First-principles data

Task: estimate the PBE result for Gd3Sc4InO12 in P3m1 (remark: doubtful: the cell and its end members may not have kept one structure).
Answer: energy of mixing ΔE_mix (reference states: GdScO3 and ScInO3, both in space group P-3m1) 9.126 meV per atom